With r²SCAN, we obtain for the (100) surface of Sc2CuGe (P21/m) a surface energy of 1.17 J/m2.